DFT results

Q: What does LAK on r2SCAN geometries give for an O atom (bonded to 1 In and 2 Ga; 2.98 Å from the defect) at an O vacancy holding one H (charge -1; as H on metal; the missing O was bonded to 1 Ga and 2 Zn; nearest metals Ga at 1.8 Å, Zn at 2.3 Å, Zn at 2.7 Å, In at 3.1 Å and Ga at 3.8 Å) in amorphous InGaZnO4 of low density (4.75 g/cm³) (remark: such values missed their lab check; a learned potential made the glass; metals trap two of the electrons, and in HSE06 such forms are almost never as stable as charge +1)?
A: The quadrupole coupling C_Q of ¹⁷O is 4.05 MHz.